First-principles data

Compound  Symmetry  Method  Remark  Energy of formation [eV per atom]
orthorhombic Ir-Rh-Al compound IrRh2Al4  #65  HSE06  doubtful: it includes the strain energy of another functional's geometry  -1.10
GeInSbSe  P3m1  SevenNet-0+D3(BJ) (machine-learned potential)  -  -0.21
monoclinic Cu2CdPbS2Se2  #5  MS-PBEl  doubtful: it includes the strain energy of another functional's geometry  -0.23
Sc6P3TeSe2  C2/m  PBEsol  -  -1.61
rhombohedral ordered Cd0.8Hg0.2S0.2Se0.8  #160  PET-OMat-S (machine-learned potential)  -  -0.54
rhombohedral HfSn2S6 (hafnium tin sulfide)  #148  rVV10  -  -0.83
CsLiCdO2  C2/m  PBEsol  -  -1.36
TiSnS2Te2  P3m1  rVV10  -  -0.60
trigonal TaHf2S2Se4  #156  r2SCAN+rVV10  -  -1.41
tetragonal Au-Pd compound AuPd4  #139  PET-MAD-S 1.6 (machine-learned potential)  -  0.02
LaIrAl3  I4mm  LDA  -  -0.68
BaGaSiF  P4/nmm  BLYP  doubtful: it includes the strain energy of another functional's geometry  -1.61
orthorhombic Ta-Nb-W compound Ta2NbW5  #25  r²SCAN  -  0.09
NbV2  Fd-3m  PET-OMat-S (machine-learned potential)  -  -0.06
orthorhombic Pt-Pd-Ag-In compound PtPdAgIn  #47  PBEsol  -  -0.36
TlSe-type In0.5Ga0.5Se  -  LDA  -  -0.49